Calculated properties

clean bixbyite Y₂O₃(111), ligand transfer O* + BF3 → O-BF2* + F*, which hands F to a top Y atom (originally bonded to 5 O), 1.94 nm² cell by r2SCAN+rVV10 => zero-point vibrational energy correction to the barrier from the adsorbed state -0.01 eV, ZPE correction to the transition-state energy (vs. separated reactants) 0.01 eV, zero-point correction to the adsorption energy before reaction 0.03 eV
single-layer NbOF₂ with the NbOI₂-type structure, uniform polarization reversal at fixed lattice by HSE06 on r2SCAN+rVV10 geometries (remark: not checked against measurements; not at this method's own saddle) => ferroelectric switching barrier 12.95 meV per 8-atom cell